DFT results

r2SCAN with a full core hole run on low-density a-InGaZnO4 (ρ = 5.53 g/cm³), O atom (neighbours Ga at 1.87 Å (which has 4 O), Ga at 2.04 Å (4 O), In at 2.16 Å (4 O); 1.81 Å from the defect) at an O vacancy (charge +2; the missing O was bonded to 3 In and 1 Ga; nearest metals Ga at 2.1 Å, In at 2.3 Å, In at 2.6 Å, In at 2.6 Å and Ga at 3.3 Å), spectrum broadened by 1 eV, photon energies calibrated using the experimental ZnO peak (remark: not checked against measurements; a learned potential made the glass; includes a lasting rearrangement of the glass) finished: peak cross-section of the O K-edge absorption (1st of 3 peaks) = 1.50 Mb, peak cross-section of the O K-edge absorption (2nd of 3 peaks) = 0.80 Mb, peak cross-section of the O K-edge absorption (3rd of 3 peaks) = 0.45 Mb